When CsS3 [P-1, no. 2] is calculated with r²SCAN+rVV10, the electron density of states mass is 2.8 m_e, the effective density of conduction states at 300 K is 1.2e+20 per cm³, the distance to the next conduction band is 0.08 eV, the hole mass is 2.8 m_e, the hole density of states mass is 3.8 m_e and the effective density of valence states at 300 K is 1.9e+20 per cm³.

We ran r²SCAN+U on CaMn2(P2O7)2 [P1, no. 1] and found that its electron density of states mass is 1.7 m_e, its effective density of conduction states at 300 K is 5.6e+19 per cm³, its distance to the next conduction band of its spin is 2.68 eV, its distance to the conduction bottom of the other spin is 0.14 eV, its hole mass is 5.9 m_e and its hole density of states mass is 5.0 m_e.

When monoclinic K3Co(CN)6 is calculated with r2SCAN, the electron density of states mass is 20 m_e, the effective density of conduction states at 300 K is 2.3e+21 per cm³, the distance to the next conduction band is 0.00 eV, the hole mass is 14 m_e, the hole density of states mass is 14 m_e and the effective density of valence states at 300 K is 1.3e+21 per cm³.

We ran r2SCAN on Lu2Ti4O11 [C2/c, no. 15] and found that its electron density of states mass is 6.7 m_e, its effective density of conduction states at 300 K is 4.3e+20 per cm³, its distance to the next conduction band is 0.01 eV, its hole mass is 6.5 m_e, its hole density of states mass is 14 m_e and its effective density of valence states at 300 K is 1.3e+21 per cm³.

When C2H4ONF [P-1, no. 2] is calculated with r²SCAN+rVV10, the electron density of states mass is 1.6 m_e, the effective density of conduction states at 300 K is 5.2e+19 per cm³, the distance to the next conduction band is 0.80 eV, the hole mass is 4.0 m_e, the hole density of states mass is 7.5 m_e and the effective density of valence states at 300 K is 5.2e+20 per cm³.

We ran r2SCAN on cubic RbClO4 [F-43m] and found that its electron density of states mass is 0.59 m_e, its effective density of conduction states at 300 K is 1.2e+19 per cm³, its distance to the next conduction band is 1.63 eV, its hole mass is 4.4 m_e, its hole density of states mass is 18 m_e and its effective density of valence states at 300 K is 2e+21 per cm³.

We ran r²SCAN+rVV10 on K5CuO2S [P4/mmm, no. 123] and found that its electron density of states mass is 2.2 m_e, its effective density of conduction states at 300 K is 8e+19 per cm³, its distance to the next conduction band is 1.58 eV, its hole mass is 4.8 m_e, its hole density of states mass is 10 m_e and its effective density of valence states at 300 K is 7.9e+20 per cm³.

We ran r2SCAN on K2ZrGe2O7 [C2/c, no. 15] and found that its electron density of states mass is 0.51 m_e, its effective density of conduction states at 300 K is 9.2e+18 per cm³, its distance to the next conduction band is 0.35 eV, its hole mass is 4.9 m_e, its hole density of states mass is 6.1 m_e and its effective density of valence states at 300 K is 3.8e+20 per cm³.